We ran r²SCAN on MoRh₂Pt₂ (#12) and found that its resistivity–mean free path product along the worst axis is 9.32 ×10⁻¹⁶ Ω m². We ran r²SCAN on LiSr₂Pt₄Si₃ (#115) and found that its resistivity–mean free path product along the worst axis is 26.7 ×10⁻¹⁶ Ω m². When Y₈C₄O₃ (#12) is calculated with r²SCAN, the resistivity–mean free path product along the worst axis is 98.3 ×10⁻¹⁶ Ω m². We ran r²SCAN on Co₆AlSi (#123) and found that its resistivity–mean free path product along the worst axis is 11.7 ×10⁻¹⁶ Ω m² and its charge-current spin polarization Pj is 90 %. We ran r2SCAN+rVV10 on La₄RuBi₂ (#139) and found that its resistivity–mean free path product along the worst axis is 37.2 ×10⁻¹⁶ Ω m². We ran r²SCAN on PdPtIn (#11) and found that its resistivity–mean free path product along the worst axis is 11.8 ×10⁻¹⁶ Ω m². We ran r²SCAN on Ce₂SnH₂ (#139) and found that its resistivity–mean free path product along the worst axis is 77.0 ×10⁻¹⁶ Ω m². We ran r²SCAN on URu₃B₂ (#191) and found that its resistivity–mean free path product along the worst axis is 19.9 ×10⁻¹⁶ Ω m² and its charge-current spin polarization Pj is -27 %. When VMn3P4 (Pm) is calculated with r²SCAN, the resistivity–mean free path product along the worst axis is 35.8 ×10⁻¹⁶ Ω m². We ran r²SCAN on Au₂In₃ (#194) and found that its resistivity–mean free path product along the worst axis is 15.2 ×10⁻¹⁶ Ω m². When Mg3Pd4Cu (R-3m) is calculated with r²SCAN, the resistivity–mean free path product along the worst axis is 11.4 ×10⁻¹⁶ Ω m². When La₃Rh₄Si₂ (#12) is calculated with r²SCAN, the resistivity–mean free path product along the worst axis is 42.3 ×10⁻¹⁶ Ω m². We ran r²SCAN on Ba₅NiAu (#15) and found that its resistivity–mean free path product along the worst axis is 83.8 ×10⁻¹⁶ Ω m² and its charge-current spin polarization Pj is -6 %. When UCu₄Al₈ (#139) is calculated with r²SCAN, the resistivity–mean free path product along the worst axis is 24.3 ×10⁻¹⁶ Ω m². When La8PdIn2 (Immm) is calculated with r²SCAN, the resistivity–mean free path product along the worst axis is 31.8 ×10⁻¹⁶ Ω m². We ran r²SCAN on Ta₆WFe (#139) and found that its resistivity–mean free path product along the worst axis is 18.8 ×10⁻¹⁶ Ω m². We ran r²SCAN on ScWIr₆ (#123) and found that its resistivity–mean free path product along the worst axis is 12.6 ×10⁻¹⁶ Ω m². We ran r²SCAN on HoRh₃B₂ (#191) and found that its resistivity–mean free path product along the worst axis is 28.7 ×10⁻¹⁶ Ω m². We ran r²SCAN on Ti₄V₃Cr₅ (#38) and found that its resistivity–mean free path product along the worst axis is 50.6 ×10⁻¹⁶ Ω m². When Y₃Cu₆Sn₅ (#71) is calculated with r²SCAN, the resistivity–mean free path product along the worst axis is 43.8 ×10⁻¹⁶ Ω m². We ran r²SCAN on Ti₆TaNb₂ (#72) and found that its resistivity–mean free path product along the worst axis is 22.3 ×10⁻¹⁶ Ω m². When Sc₄CoPt₂ (#166) is calculated with r²SCAN, the resistivity–mean free path product along the worst axis is 20.1 ×10⁻¹⁶ Ω m². When LaB2C2 (P4/mbm) is calculated with r²SCAN, the resistivity–mean free path product along the worst axis is 27.0 ×10⁻¹⁶ Ω m². When Sr2AgGa (P21/m) is calculated with r²SCAN, the resistivity–mean free path product along the worst axis is 77.8 ×10⁻¹⁶ Ω m².